crystal  space group  system  theory  remark  result
Li2CdSnS4  I-42m  -  LDA  -  effective mass of electrons 0.23 m₀
V7Mo2  C2/m  at 4 GPa  LDA  -  near-Fermi-level density of states (DOS, window half-width ≈ 0.2 eV) 1.336 states/eV per atom
β-oxygen (O)  -  -  rev-vdW-DF2  doubtful  hole effective mass mh* harmonically averaged over directions 4.303 m₀
In2GaAlSe4  I-4  -  LDA  doubtful: it includes the strain energy of another functional's geometry  ΔEf -0.49 eV atom⁻¹